Computed values

Formula & Symmetry & System & Method & Remark & Result \\
\hline
tetragonal PbTiO3 & P4mm & Lu substituting for Ti, 1 in 8 & DFT-r2SCAN & doubtful & lattice constant c 4.554 Å; change in volume per atom 2.408 % \\
Tl3OAt(11-20) & P6_3/mmc, no. 194 & 10.8 Å slab & DFT-PBEsol & - & surface energy 0.2 J/m2 \\